Simulation summary

Formula; Space group; System; Functional; Remark; Result
AuBi; P63/mmc; (10-10) surface, 11.9 Å film; HSE06; doubtful: it includes the strain energy of another functional's geometry; E_surf 0.39 J/m²
InGaAl3O8; Cm; -; r2SCAN; -; density of states within about 0.4 eV of the Fermi energy 0.414 states/eV per atom
KOsF6; R-3; (11-20) surface, 11.3 Å film; r2SCAN; -; IP 7.93 eV
ScRu6P4; P-6m2; neutral missing Ru atom (v_Ru) (11-fold site), 33 atoms per supercell, pure elements as reference; r2SCAN; -; formation energy E_f 1.50 eV
Zr2NiAu3Al2; P3m1; neutral Al antisite on the Ni site (Al_Ni), 32 atoms/cell; r2SCAN-L; -; density of states within about 0.4 eV of the Fermi energy 0.468 states/eV per atom
Cd2Zn4SSe5; Cm; -; HSE06; -; "computed largest gap near EF 2.040 eV; computed gap between the highest occupied and lowest unoccupied levels 2.040 eV"
Hg10SSeTe8; P1; Te-site Bi (Bi_Te) (site 7 of 8), on 1 of 16 sublattice sites; r2SCAN+D4; doubtful: the moment doesn't fit the electron count, so bands are partly filled on this k-mesh; "net spin magnetic moment per cell 0.556 μ_B; maximum site-projected spin moment 0.123 μ_B"
BaSiF6; Fm-3m; neutral missing Ba atom (v_Ba), 32 atoms/cell; r2SCAN; -; "net spin magnetic moment per cell 2 μ_B; maximum site-projected spin moment 0.196 μ_B"